Task: estimate the r²SCAN result for hexagonal Sn$_{3}$Rh$_{3}$Sc$_{2}$ in P6$_{3}$/mcm.
Answer: ΔE$_{f}$ -0.68 eV per atom

Task: estimate the r²SCAN result for triclinic TlFeAs in P$\bar{1}$.
Answer: ΔE$_{f}$ -0.08 eV per atom

Q: What does r²SCAN+rVV10 give for Rb2Be2O3 in Cmce?
A: The ΔE$_{f}$ is -2.32 eV per atom.

Q: What does GGA-PBEsol give for tetragonal UAsN in P4/nmm?
A: The ΔE$_{f}$ is -1.06 eV per atom.

Task: estimate the r²SCAN+rVV10 result for orthorhombic Cd$_{3}$K$_{2}$Te$_{4}$ in Ibam.
Answer: ΔE$_{f}$ -0.79 eV per atom

Q: What does HSEsol give for triclinic Mg$_{3}$Si$_{2}$S$_{7}$ in P1?
A: The ΔE$_{f}$ is -1.13 eV per atom.

Q: What does r²SCAN+rVV10 give for orthorhombic Nb$_{2}$Cs$_{5}$S$_{4}$Br$_{9}$ in Immm?
A: The ΔE$_{f}$ is -1.55 eV per atom.

Task: estimate the r²SCAN+rVV10 result for Tl2PbTe2 in R-3m.
Answer: ΔE$_{f}$ -0.36 eV per atom

Task: estimate the r²SCAN+rVV10 result for monoclinic ordered Cd$_{0.5}$Zn$_{0.5}$Cl$_{2}$ in C2/m.
Answer: ΔE$_{f}$ -1.40 eV per atom

Q: What does HSEsol give for orthorhombic AgRbCsIBr$_{2}$ in Pnma?
A: The ΔE$_{f}$ is -1.40 eV per atom.

Q: What does GGA-PBE give for hexagonal ZrSc$_{2}$O$_{4}$S in P6$_{3}$/mmc?
A: The ΔE$_{f}$ is -3.14 eV per atom.

Q: What does GGA-PBE give for Rb2Tl(BF4)3 in Imm2?
A: The ΔE$_{f}$ is -2.87 eV per atom.